DFT results

| Formula | System | Functional | Remark | Activation barrier (from the adsorbed state) [eV] | Transition-state energy (relative to the separated reactants) [eV] | Reverse barrier [eV] |
|---|---|---|---|---|---|---|
| hydrogen-terminated silicon (110) with one Si-H bond per top-layer atom | etch step (*Si)(*SiH)2Si(NH2) + HCl(g) → (*Si)(*SiH)SiCl(NH2) + *SiH2 (HCl breaking the Si-Si chain bond), 1.25 nm² surface cell | HSE06-D3(BJ)//r2SCAN+rVV10 | r2SCAN+rVV10 missed its lab check on barriers | 1.78 | 1.34 | 0.49 |